[AM05] La₂YMg (Pmmm): density of states within about 0.2 eV of the Fermi level = 1.188 states/eV per atom, mean Fermi velocity = 2.532 10⁵ m/s
[HISS] cobalt digermanide (CoGe₂) (Fm3̄m): density of states within about 0.2 eV of the Fermi level = 0.345 states/eV per atom, mean Fermi velocity = 8.653 10⁵ m/s
[HSE06] Zr2TiSn (P4/mmm): density of states within about 0.2 eV of the Fermi level = 0.737 states/eV per atom, mean Fermi velocity = 3.151 10⁵ m/s
[PBEsol] Y₂SiAlC (P4/mmm): density of states within about 0.2 eV of the Fermi level = 0.466 states/eV per atom, shear modulus (Hill average) = 59.76 GPa, Young's modulus (Hill average) = 150.2 GPa, elastic constant C11 = 205.5 GPa, elastic constant C12 = 39.98 GPa, elastic constant C13 = 57.04 GPa